Simulation summary

At the DFT-r2SCAN level, Ge (Fd-3m) with Mg on 0.781% of the Ge sites (3.4×10²⁰ cm⁻³) (periodic array of neutral dopants, at the undoped r2SCAN lattice, no spin-orbit coupling, conduction band edge taken at L) (remark: not checked against measurements; the band is ill-defined at some k-points) shows a spectral weight kept by the unfolded band (at the Fermi surface) of 53 %, a share of the band on Mg (at the Fermi surface) of 2.1 % and a share of the band on the replaced atom before doping (at the Fermi surface) of 0.8 %.